Computed values

- Fe (Im-3m, cubic), decohesion at a (110) layer of antimony atoms substituting for iron, antimony sheet concentration 4.55/nm², equivalent to 1 in every 4 primitive planar cells, neutral supercell, split at an interlayer distance of 1.97 Å: RPBE on rescaled PBEsol geometries (remark: the same calculation in PBEsol missed its lab check) change in relaxed cleavage energy per antimony atom (energy of segregation from the crystal to the cleaved surface, negative means embrittlement) -2.29 eV, relative change in relaxed cleavage energy compared with the pristine crystal -35.9 %